Computed values

NaAlSi (P4/nmm), r2SCAN structure / HSE06 + Boltzmann transport with a constant mean free path (remark: not checked against measurements) / Δρ⊥/ρ0 (orbital, averaged over three axes, Bλ = 100 T·nm) 7.1 % / Δρ⊥/ρ0 (orbital, averaged over three axes, Bλ = 1000 T·nm) 170 % / orbital Δρ/ρ (B ∥ I, three-axis average, Bℓ = 100 T nm) 2.1 % / orbital Δρ/ρ (B ∥ I, three-axis average, Bℓ = 1000 T nm) 14 %
Nb2CS MAX phase, r2SCAN-relaxed structure / r2SCAN with spin–orbit coupling + Boltzmann transport with a constant mean free path (remark: not checked against measurements) / Δρ⊥/ρ0 (orbital, averaged over three axes, Bλ = 100 T·nm) 2.3 % / Δρ⊥/ρ0 (orbital, averaged over three axes, Bλ = 1000 T·nm) 66 % / orbital Δρ/ρ (B ∥ I, three-axis average, Bℓ = 100 T nm) 0.53 % / orbital Δρ/ρ (B ∥ I, three-axis average, Bℓ = 1000 T nm) 10 %